Calculated properties

PBEsol on HSE06 geometries predicts that the complex formed by a substitutional Zr impurity at the Hf site and a substitutional Zr impurity at the Hf site (Zr_{Hf}–Zr_{Hf}) in baddeleyite-type hafnium oxide (charge -1, spin 1/2, about C1 symmetry, nucleus: Hf with 7 O at 2.03 to 2.25 Å, 3.35 Å from the atom with the most spin) (remark: hardly checked against measurements for such a metal; the isotropic part lacks core polarization) has an isotropic component of the ¹⁷⁷Hf hyperfine tensor of -4.29 MHz and a dipolar ¹⁷⁷Hf hyperfine coupling constant T (A∥ = a_iso + 2T) of 1.13 MHz.